Q: What does r²SCAN-D4//ωB97X-D3(BJ) give for dissociative electron attachment to gas-phase TaI producing Ta⁻ and I (remark: not checked against measurements; includes a large, rough spin-orbit shift; a ground state's spin is unsure; an atom's spin-orbit lowering may be too small)?
A: The thermochemical threshold energy at 0 K is 2.73 eV.

Q: What does B2GP-PLYP-D3(BJ)//ωB97X-D3(BJ) give for the gas-phase dissociative ionization e⁻ + Mo(NtBu)(NH2) → Mo(NtBu)⁺ + NH2 + 2 e⁻ (remark: not checked against measurements; spin-contaminated)?
A: The thermochemical threshold energy at 0 K is 10.06 eV.

Q: What does ωB97M-V//ωB97X-D3(BJ) give for the electron-induced dipolar dissociation of gaseous AsH2I into I⁻ and AsH2⁺ (remark: not checked against measurements)?
A: The thermochemical threshold energy at 0 K is 8.33 eV.

Q: What does B2GP-PLYP-D3(BJ)//ωB97X-D3(BJ) give for the gas-phase ion-pair formation e⁻ + (CF3)2CHOH → CF3CHOH⁺ + CF3⁻ + e⁻ (parent molecule: hexafluoroisopropanol) (remark: not checked against measurements)?
A: The thermochemical threshold energy at 0 K is 10.25 eV.